Calculated properties

AuRu₂O₃F₆ (Cm, monoclinic), 197Au Mössbauer parameters by DFT-r2SCAN => Mössbauer quadrupole splitting of gold -0.71 mm/s, V_zz(Au) -6.55 ×10²¹ V/m², EFG asymmetry parameter η at the Au site 0.31
La₂IrTe (R3m, rhombohedral), 193Ir Mössbauer parameters by r²SCAN+rVV10 => Mössbauer quadrupole splitting of iridium -1.01 mm/s, V_zz(Ir) -6.57 ×10²¹ V/m², EFG asymmetry parameter η at the Ir site 0.00
Au2HfIn (P4/mmm), 197Au Mössbauer spectrum by DFT-r2SCAN => Mössbauer quadrupole splitting of gold -0.25 mm/s, V_zz(Au) -2.33 ×10²¹ V/m², EFG asymmetry parameter η at the Au site 0.00
Ba₂PtAu (P2₁/m, monoclinic), 197Au Mössbauer parameters by DFT-r2SCAN => Mössbauer quadrupole splitting of gold 1.88 mm/s, V_zz(Au) 17.4 ×10²¹ V/m², EFG asymmetry parameter η at the Au site 0.33
Ba₄IrAg₂ (C2/m, monoclinic), 193Ir Mössbauer parameters by DFT-r2SCAN => Mössbauer quadrupole splitting of iridium -1.24 mm/s, V_zz(Ir) -7.57 ×10²¹ V/m², EFG asymmetry parameter η at the Ir site 0.61
La8Rh3Ir (Cm), 193Ir Mössbauer spectrum by DFT-r2SCAN => Mössbauer quadrupole splitting of iridium -2.81 mm/s, V_zz(Ir) -17.8 ×10²¹ V/m², EFG asymmetry parameter η at the Ir site 0.35
La2NiIrO6 (P-1), 193Ir Mössbauer spectrum by DFT-r2SCAN => Mössbauer quadrupole splitting of iridium -4.59 mm/s, V_zz(Ir) -29.4 ×10²¹ V/m², EFG asymmetry parameter η at the Ir site 0.25
SrAuGa₃ (I4mm, tetragonal), 197Au Mössbauer parameters by DFT-r2SCAN => Mössbauer quadrupole splitting of gold -0.98 mm/s, V_zz(Au) -9.20 ×10²¹ V/m², EFG asymmetry parameter η at the Au site 0.00
Y₂CoIrSi₄ (Amm2, orthorhombic), 193Ir Mössbauer parameters by DFT-r2SCAN => Mössbauer quadrupole splitting of iridium -1.28 mm/s, V_zz(Ir) -8.29 ×10²¹ V/m², EFG asymmetry parameter η at the Ir site 0.13
CaTiIr₂Si (I4̄m2, tetragonal), 193Ir Mössbauer parameters by DFT-r2SCAN => Mössbauer quadrupole splitting of iridium -5.40 mm/s, V_zz(Ir) -32.5 ×10²¹ V/m², EFG asymmetry parameter η at the Ir site 0.69
AgAu₂GaTe₄ (I4̄2m, tetragonal), 197Au Mössbauer parameters by r²SCAN+rVV10 => Mössbauer quadrupole splitting of gold -0.21 mm/s, V_zz(Au) -2.01 ×10²¹ V/m², EFG asymmetry parameter η at the Au site 0.00
Nb₄Ru₄Ir (I4/mmm, tetragonal), 193Ir Mössbauer parameters by DFT-r2SCAN => Mössbauer quadrupole splitting of iridium -1.27 mm/s, V_zz(Ir) -8.22 ×10²¹ V/m², EFG asymmetry parameter η at the Ir site 0.00